First-principles data

Within r²SCAN, Ru [P63/mmc] (in shear on (10-11) along [-12-10], other stresses relaxed) (remark: past the first instability in r2SCAN) is found to have a minimum acoustic wave modulus ρv_min² (14% shear strain) of 88.8 GPa and a minimum acoustic wave modulus ρv_min² (17.5% shear strain) of 36.2 GPa.